Simulation summary

At the rev-vdW-DF2 level, Ag$_2$HfCl$_6$ (R-3) shows a calculated E$_g$ of 2.97 eV. According to HSE03, InScAl2N4 (P3m1, no. 156) (on the lattice of InGaAl2N4) has a calculated E$_g$ of 2.61 eV. At the TASK level, HIrS$_2$ (Pmn2$_1$) shows a calculated E$_g$ of 1.02 eV. At the MGGAC level, MgAgCl$_3$ (R-3) shows a calculated E$_g$ of 3.99 eV. According to DD-RSH-CAM, PdN$_2$F$_{14}$ (I4/m) (under biaxial strain of +3% in the (001) plane) has a calculated E$_g$ of 9.65 eV. According to HISS, silicon ditelluride (P6$_3$/mmc) has a calculated E$_g$ of 0.00 eV. According to r2SCAN, Co$_3$PdNi$_4$ (C2/m) (under biaxial strain of -1% in the (100) plane) has a calculated E$_g$ of 0.00 eV. At the LDA (VWN) level, ordered InTe$_{0.5}$Se$_{0.5}$ (P3m1) (remark: doubtful: the gap is so narrow that the bands may be crossed or inverted) shows a calculated E$_g$ of 0.04 eV.